Calculated properties

HfO2/SiO2/Si0.75Ge0.25(001) (channel strained to Si), Si atom (bonded to 2 O at 1.64 to 1.66 Å, 1 Si at 2.31 Å and 1 Ge at 2.33 Å; bonded to the added O; 0.7 Å into the Si0.75Ge0.25 from the Si0.75Ge0.25/SiO2 interface at the channel's upper face) at a Si dangling bond (backed by one Ge, one O and one Si) with added OH (charge 0; 0.2 Å into the amorphous SiO2 from the Si0.75Ge0.25/SiO2 interface at the channel's upper face) in a stack by PBEsol ΔSCF on HSE06 geometries (remark: atoms' shifts narrowly missed their lab check; one small model of the interface; the alloy is an ordered stand-in; the frozen core made Si's shifts 12% too large in test molecules) → core-level Si 2p binding-energy shift (relative to the same atom without the defect) 0.46 eV, initial-state part of the Si 2p shift (relative to the same atom without the defect) 0.34 eV, final-state (screening) part of the Si 2p shift (relative to the same atom without the defect) 0.12 eV
SiO2 on 4H-SiC(1-100), Si atom (bonded to 3 C at 1.85 to 1.92 Å; 1.9 Å from the defect's centre; 5.6 Å into the 4H-SiC from the interface) at a C vacancy (charge 0; 5.6 Å into the 4H-SiC from the interface) in a stack by r2SCAN ΔSCF on HSE06 geometries (remark: atoms' shifts narrowly missed their lab check; one small model of the interface; the frozen core made Si's shifts 12% too large in test molecules) → core-level Si 2p binding-energy shift (relative to the same atom without the defect) -0.60 eV
SiO2 on (110) silicon, Si atom (bonded to 3 Si at 2.36 to 2.51 Å; 2.1 Å from the defect's centre; 8.9 Å into the Si from the interface) at a Si vacancy (charge 0; 8.6 Å into the Si from the interface) in a stack by r2SCAN ΔSCF on HSE06 geometries (remark: atoms' shifts narrowly missed their lab check; one small model of the interface; the frozen core made Si's shifts 12% too large in test molecules) → core-level Si 2p binding-energy shift (relative to the same atom without the defect) 0.02 eV
SiO2 film on Si3N4, Si atom (bonded to 4 N at 1.69 to 2.03 Å; 2.9 Å from the defect's centre; 5.2 Å into the amorphous Si3N4 from the other interface) at an N vacancy (charge +1; 5.8 Å into the amorphous Si3N4 from the interface) in a stack by PBEsol ΔSCF on HSE06 geometries (remark: atoms' shifts narrowly missed their lab check; one small model of the interface; atoms move off their sites; a lower structure may be missing; the frozen core made Si's shifts 12% too large in test molecules) → core-level Si 2p binding-energy shift (relative to the same atom without the defect) 0.53 eV, initial-state part of the Si 2p shift (relative to the same atom without the defect) 0.66 eV, final-state (screening) part of the Si 2p shift (relative to the same atom without the defect) -0.13 eV
m-HfO2(001) on a-SiO2, Si atom (bonded to 4 O at 1.56 to 1.79 Å; 3.5 Å from the defect's centre; 2.9 Å into the amorphous SiO2 from the interface) at an O vacancy (charge +2; 3.4 Å into the amorphous SiO2 from the interface) in a stack by r2SCAN ΔSCF on HSE06 geometries (remark: atoms' shifts narrowly missed their lab check; one small model of the interface; atoms move off their sites; the frozen core made Si's shifts 12% too large in test molecules) → core-level Si 2p binding-energy shift (relative to the mean line inside the amorphous SiO2 without the defect) 1.33 eV
orthorhombic Hf0.5Zr0.5O2(100) on amorphous SiO2, Si atom (bonded to 3 O at 1.63 to 1.70 Å and 1 Al at 2.53 Å; bonded to the added Al; at the interface) at an O vacancy with 2 Al in place of Hf and Zr beside it (charge -2; 1.0 Å into the orthorhombic Hf0.5Zr0.5O2 from the interface) in a stack by HSE06 ΔSCF (remark: atoms' shifts narrowly missed their lab check; one small model of the interface; the alloy is an ordered stand-in; the frozen core made Si's shifts 12% too large in test molecules) → core-level Si 2p binding-energy shift (relative to the same atom without the defect) -2.01 eV
4H-CSi, vacancy–Ge defect pair (V_C–Ge_Si), 4H polytype, charge 0, on the C site with 4 Si at 1.89 Å and the Si site with 4 C at 1.89 to 1.90 Å, atom: Si with 3 C at 1.87 to 1.99 Å, 1.9 Å from the defect by r2SCAN ΔSCF (remark: such values missed their lab check; the frozen core may make Si's shifts 10 to 20% too large) → core-level Si 2p binding-energy shift (relative to the same site in the perfect crystal) -0.46 eV, core-level Si 2p binding-energy shift (relative to the mean over Si's sites in the perfect crystal) -0.44 eV, initial-state part of the Si 2p shift (relative to the same site in the perfect crystal) 0.13 eV, final-state (screening) part of the Si 2p shift (relative to the same site in the perfect crystal) -0.59 eV
Si3N4 on (001) silicon, Si atom (bonded to 3 N at 1.71 to 1.80 Å and 1 Si at 2.26 Å; 2.3 Å from the defect's centre; 3.6 Å into the amorphous Si3N4 from the interface) at an N vacancy (charge -1; 3.2 Å into the amorphous Si3N4 from the interface) in a stack by r2SCAN ΔSCF on HSE06 geometries (remark: atoms' shifts narrowly missed their lab check; one small model of the interface; the frozen core made Si's shifts 12% too large in test molecules) → core-level Si 2p binding-energy shift (relative to the same atom without the defect) -1.59 eV